Formula & Symmetry & Case & Method & Remark & Result \\
\hline
ordered CaIn1.5Ga0.5Te4 & Pm & +1.2% biaxial strain in the (010) plane & PBEsol & - & strain energy per atom 1.881 meV atom⁻¹; avg. in-plane stress (+ = tension) 0.760 GPa \\
ordered ZnS0.5Se0.5 & R3m & +2% biaxial strain in the (0001) plane, other dimensions held & r2SCAN-L & - & strain energy per atom 7.962 meV atom⁻¹; avg. in-plane stress (+ = tension) 3.108 GPa \\
GaBP2 & P3m1 & +1% uniaxial strain along [1-100] & PET-OMAD-S (machine-learned potential) & - & strain energy per atom 0.720 meV atom⁻¹; longitudinal stress in uniaxial tension (+) or compression (−) 1.487 GPa \\
Al4 Mg1 Sr1 & P6/mmm & -1% uniaxial strain along [11-20] & PBEsol & doubtful: the k-mesh, or the interpolation on it, may be too coarse & strain energy per atom -0.090 meV atom⁻¹; longitudinal stress in uniaxial tension (+) or compression (−) 0.215 GPa \\
Ge1 Si5 & P3m1 & -0.75% biaxial strain in the (0001) plane & Tersoff (force field) & - & strain energy per atom 1.525 meV atom⁻¹; avg. in-plane stress (+ = tension) -1.606 GPa \\
PtNi5 & P-6m2 & -1.5% biaxial strain in the (0001) plane & MEAM (force field) & - & strain energy per atom 7.462 meV atom⁻¹; avg. in-plane stress (+ = tension) -7.003 GPa \\
ordered Cs1.5Na0.5Mo0.5W0.5O4 & P3m1 & +1% biaxial strain in the (0001) plane & vdW-DF3-opt1 & - & strain energy per atom 0.472 meV atom⁻¹; avg. in-plane stress (+ = tension) 0.665 GPa \\
In2Ga2BAs5 & I-4m2 & +1.5% uniaxial strain along [110] & r2SCAN & - & strain energy per atom 1.230 meV atom⁻¹; longitudinal stress in uniaxial tension (+) or compression (−) 1.158 GPa \\
fergusonite LuTaO4 & C2/c & -0.8% biaxial strain in the (001) plane & PET-MAD-S 1.6 (machine-learned potential) & - & strain energy per atom 1.316 meV atom⁻¹; avg. in-plane stress (+ = tension) -2.243 GPa \\
Mg6 S1 Se2 Te3 & Pm & +2.4% biaxial strain in the (100) plane & PET-OMAD-S (machine-learned potential) & - & strain energy per atom 5.950 meV atom⁻¹; avg. in-plane stress (+ = tension) 1.381 GPa \\
CdSn2Se2Te & P3m1 & -1.5% biaxial strain in the (0001) plane & PET-MAD-S 1.6 (machine-learned potential) & - & strain energy per atom 2.883 meV atom⁻¹; avg. in-plane stress (+ = tension) -1.116 GPa \\
chalcopyrite AgAlS2 & - & +2.4% biaxial strain in the (110) plane & PBEsol & - & strain energy per atom 8.210 meV atom⁻¹; avg. in-plane stress (+ = tension) 2.658 GPa \\
ferroelectric LiTaO3 & R3c & -0.8% biaxial strain in the (10-10) plane & PBEsol & - & strain energy per atom 1.252 meV atom⁻¹; avg. in-plane stress (+ = tension) -2.393 GPa \\
Hf4 Si4 Ta1 W3 & I-42m & -1.5% biaxial strain in the (001) plane & r2SCAN & - & strain energy per atom 10.19 meV atom⁻¹; avg. in-plane stress (+ = tension) -6.730 GPa \\
Ir3 Ru1 Sr8 & Pm-3m & +2% uniaxial strain along [111], other dimensions held & SevenNet-0 (machine-learned potential) & - & strain energy per atom 1.724 meV atom⁻¹; longitudinal stress in uniaxial tension (+) or compression (−) 0.828 GPa \\
Ba2 O5 Tl2 & Ima2 & +2.4% biaxial strain in the (001) plane & PBEsol & - & strain energy per atom 8.401 meV atom⁻¹; avg. in-plane stress (+ = tension) 3.060 GPa \\
Cd1 O8 Sn3 Zn1 & Cm & +1% uniaxial strain along [010] & PBEsol & - & strain energy per atom 0.909 meV atom⁻¹; longitudinal stress in uniaxial tension (+) or compression (−) 2.231 GPa \\
B33 NiTi & Cmcm & -0.5% biaxial strain in the (001) plane & MACE-MPA-0 (machine-learned potential) & - & strain energy per atom 0.341 meV atom⁻¹; avg. in-plane stress (+ = tension) -0.785 GPa \\
Cu3PS4 & Pmn21 & -1.6% biaxial strain in the (001) plane & PBEsol & - & strain energy per atom 4.851 meV atom⁻¹; avg. in-plane stress (+ = tension) -2.932 GPa \\
HfSnS2Se2 & P-3m1 & -1.5% biaxial strain in the (0001) plane & rev-vdW-DF2 & - & strain energy per atom 4.817 meV atom⁻¹; avg. in-plane stress (+ = tension) -2.023 GPa \\
Cd1 Hf1 O3 & R-3 & +2.4% biaxial strain in the (10-10) plane, other dimensions held & r2SCAN & - & strain energy per atom 14.97 meV atom⁻¹; avg. in-plane stress (+ = tension) 7.205 GPa \\
argutite (GeO2) & - & +1.8% shear strain between [001] and [100] & MACE-MPA-0 (machine-learned potential) & - & strain energy per atom 1.363 meV atom⁻¹; shear component of the stress tensor 2.489 GPa \\
Hg3 Se1 Te2 & I-4m2 & -1.5% uniaxial strain along [100] & BEEF-vdW & - & strain energy per atom 0.759 meV atom⁻¹; longitudinal stress in uniaxial tension (+) or compression (−) -0.461 GPa \\
GeSi2 & I41/amd & +1.6% biaxial strain in the (001) plane & PBEsol & - & strain energy per atom 5.059 meV atom⁻¹; avg. in-plane stress (+ = tension) 2.387 GPa \\